DFT results

Within PBEsol ΔSCF on r2SCAN+rVV10 geometries, a surface Co atom (bonded to 9 Co, and to P of the adsorbate; 0.1 Å above the adsorbate-free surface's top heavy atom) beside reacted PH3 (split into PH2 (on Co) and H (on Co)) on pristine Co(0001) (adsorbed at an areal density of 1.19/nm²) (remark: its lab check passed, but had no case like this; other products may be lower; about the mean of a spin-split line) is found to have a core-level Co 2p3/2 binding-energy shift (relative to the substrate's own line) of -0.07 eV.
A surface Co atom (bonded to 7 Si, and to C of the adsorbate; 0.3 Å below the adsorbate-free surface's top heavy atom) beside reacted W(CO)6 (split into C5O5W (on Co and Si) and CO (on Co)) on clean CoSi2(111) surface with Si–Co–Si trilayer termination (adsorbed at an areal density of 0.91/nm²) was studied in r2SCAN ΔSCF on r2SCAN+rVV10 geometries (remark: its lab check passed, but had no case like this; other products may be lower), where its core-level Co 2p3/2 binding-energy shift (relative to the substrate's own line) equals 0.54 eV, its initial-state part of the Co 2p3/2 shift (relative to the substrate's own line) equals 0.63 eV and its final-state (screening) part of the Co 2p3/2 shift (relative to the substrate's own line) equals -0.09 eV.